Computed values

[DFT (LDA)] ordered Sc₀.₅In₀.₂₅Al₀.₂₅N in Cm (remark: doubtful: it includes the strain energy of another functional's geometry): ΔEf = -1.7 eV atom⁻¹
[MS2] LaNi3B2 in P6/mmm (remark: doubtful: it includes the strain energy of another functional's geometry): ΔEf = -0.2 eV atom⁻¹
[SevenNet-0 (machine-learned potential)] LaFeSi in I41md (remark: doubtful: it relaxed to a cell whose proportions differ from the given one's by over 8%): ΔEf = -0.4 eV atom⁻¹
[SevenNet-0 (machine-learned potential)] Ba-Pd-Cd-Cu compound BaPdCdCu in F4̄3m: ΔEf = -0.2 eV atom⁻¹
[DFT-PBE] BiAlPAs in P3m1: ΔEf = -0.1 eV atom⁻¹
[DFT-PBEsol] ordered Mg₀.₇₅Hg₀.₂₅O in P2/m (remark: doubtful: it includes the strain energy of another functional's geometry): ΔEf = -2.0 eV atom⁻¹
[DFT-PBEsol] Cs₂RhCl₃I₃ in R3m: ΔEf = -1.1 eV atom⁻¹
[rSCAN] lead zirconium titanium oxide Pb₃ZrTi₂O₉ in Pm (remark: doubtful: it includes the strain energy of another functional's geometry): ΔEf = -2.6 eV atom⁻¹
[DFT-PBEsol] ordered W₀.₅Mo₀.₅Te₂, sheet: ΔEf = -0.2 eV atom⁻¹
[PBE+D2] trigonal GeSb₄Te₇ (remark: doubtful: it includes the strain energy of another functional's geometry): ΔEf = -0.1 eV atom⁻¹; vs experiment: formation enthalpy = -135.32 kJ/mol (layered tetradymite-like, 298 K, silver-saturated, extrapolated from 455-505 K, EMF of galvanic cells)
[r2SCAN+rVV10] hafnium tin sulfide Hf₃SnS₈ in P3̄m1: ΔEf = -1.6 eV atom⁻¹
[DFT (LDA)] ScNi6C2Te2 in Pm (remark: doubtful: it includes the strain energy of another functional's geometry): ΔEf = 0.0 eV atom⁻¹